Computed values

- Cs3FeS3 (Cmce): r2SCAN+rVV10 maximum sphere-projected spin moment 3.49 Bohr magnetons, energy of the lowest competing magnetic order relative to the lowest altermagnetic order -149 meV per magnetic atom
- NpTaO5 (C2/c): r2SCAN+U maximum sphere-projected spin moment 1.71 Bohr magnetons